DFT-LDA predicts that hexagonal HfBe2 in P6/mmm, no. 191 has a cell volume per atom of 12.5 Å3/atom. DFT-LDA predicts that NaBi2 in Fd-3m has a cell volume per atom of 32.5 Å3/atom. DFT (PBEsol) gives monoclinic GaIr in P2_1/c, no. 14 a theoretical Eg of 0.00 eV. r2SCAN meta-GGA gives rhombohedral MgB2GeO6 in R-3, no. 148 (under 8 GPa pressure) a median ħω of optical transitions of 13.27 eV. MACE-MPA-0 (machine-learned potential) gives tetragonal Al4GaSb5 in I-4m2, no. 119 an elastic constant C44 of 33.38 GPa, a ν (Hill average) of 0.293, an empirically predicted hardness HV of 3.828 GPa, a polycrystalline longitudinal sound velocity of 4.452 km s⁻¹, a transverse sound velocity vt of the polycrystalline aggregate of 2.408 km s⁻¹ and a Debye temperature (elastic) of 257.9 K. TM predicts that trigonal In2Co3 in P-3m1, no. 164 has a DOS near EF (about ±0.2 eV) of 1.091 states/eV per atom, a spin polarization around the Fermi energy of -55.35 % and a largest single-site spin moment (m_max) of 1.938 μ_B. DFT-LDA gives cubic CdAgCr4Se8 in F-43m, no. 216 a formation enthalpy of -0.35 eV atom⁻¹. PBEsol+DMFT gives Hf4TiMo in Amm2 (at 2 GPa) a maximum dynamically screened moment of a d shell in the paramagnetic state of 0.275 μ_B, a largest instantaneous d-electron local moment of 1.697 μ_B and a quasi-particle mass in units of the bare band mass of 1.097.